We ran DFT-r2SCAN on Sn2GeO6 (Pnnm, #58) and found that its magnetization M is 0.00 μB/atom.
When Cs3WAsSe3 (Pnma) is calculated with DFT-r2SCAN, the enthalpy of formation is -0.99 eV atom⁻¹.
When Ga3AlSb4 (P-43m, #215) is calculated with r²SCAN+rVV10, the magnetization M is 0.00 μB/atom.
We ran DFT-r2SCAN on the (2-1-13) surface of Lu3Bi(BO3)4 (R3) and found that its surface energy is 1.05 J/m².
When KMg2ScO4 (P2/m, #10) is calculated with r²SCAN+rVV10, the volume is 11.3 Å^3/atom.
We ran DFT-r2SCAN on a (001) slab of Th3Si4 (Immm, #71) and found that its surface energy is 1.15 J/m².
We ran DFT-r2SCAN on WMo2Ni3Pd3 (Pbcm, #57) and found that its enthalpy of formation is -0.02 eV atom⁻¹.
We ran r²SCAN+rVV10 on Ga4Al2SbAs5 (P3m1) and found that its crystallographic density Dx is 4.87 g cm⁻³, its energy relative to competing phases is 38 meV per atom and its cohesive energy per atom is 3.56 eV atom⁻¹.
We ran DFT-r2SCAN on Ti3Au3C2 (P63/mmc) and found that its bulk elastic modulus is 170 GPa.
When ZnZrSe3 (P-3m1, #164) is calculated with DFT-r2SCAN, the enthalpy of formation is -1.22 eV atom⁻¹.
When KBa2La2(BO3)3Te (C2221, #20) is calculated with r²SCAN+rVV10, the magnetization M is 0.00 μB/atom.
We ran DFT-r2SCAN on osarsite (OsAsS) (P21/c) and found that its volume is 16.4 Å^3/atom.